Calculated properties

[HSE06+MBD-FI (on r2SCAN+rVV10's structures)] Li2Ge(OH)6 (P-3, No. 147), scheme: MBD-FI, parts: layers (remark: unreliable with an alkali metal): E_exf (HSE06+MBD-FI) = 62.1 meV/Å^2